Computed values

At the B1WC level, Ga4Al3N5P2 [Cm] (remark: doubtful) shows a calculated largest energy gap near the Fermi level of 0.345 eV and a calculated gap between the highest occupied and lowest unoccupied levels of 0.345 eV.
According to HISS+SOC, ordered InP0.125As0.875 [Cm] has a calculated largest energy gap near the Fermi level of 0.637 eV and a calculated gap between the highest occupied and lowest unoccupied levels of 0.637 eV.
At the r2SCANh level, KB2SbO6 [R-3] shows a calculated largest energy gap near the Fermi level of 5.271 eV and a calculated gap between the highest occupied and lowest unoccupied levels of 5.271 eV.
According to DD-r2SCANH, Mg2HgZn2Te5 [Imm2] has a calculated largest energy gap near the Fermi level of 2.066 eV and a calculated gap between the highest occupied and lowest unoccupied levels of 2.066 eV.
According to DFT (LDA), C on the S site (site 2 of 3) in HfS3 (hafnium trisulfide) [P21/m] (substitution level 1/24) has a calculated largest energy gap near the Fermi level of 0.632 eV and a calculated gap between the highest occupied and lowest unoccupied levels of 0.632 eV. In experiments on undoped HfS3 (ZrSe3 type, P21/m), the optical gap is 1.95 eV (diffuse reflectance spectroscopy).
According to PBEsol0, a neutral Fe vacancy in FeTi2O5 [Cmcm] (48-atom cell) has a calculated largest energy gap near the Fermi level of 1.532 eV, a calculated gap between the highest occupied and lowest unoccupied levels of 0.991 eV, a net spin magnetic moment per cell of 22 Bohr magnetons and a largest atomic spin magnetic moment of 3.870 Bohr magnetons.
According to r2SCAN+D3(BJ)-ATM, CaBiS2Br [C2/m] has a calculated largest energy gap near the Fermi level of 2.311 eV and a calculated gap between the highest occupied and lowest unoccupied levels of 2.311 eV.
According to hybrid DFT (HSE06), Al5SiAs2Sb4 [P1] (dopants close together) has a calculated largest energy gap near the Fermi level of 0.418 eV and a calculated gap between the highest occupied and lowest unoccupied levels of 0.000 eV.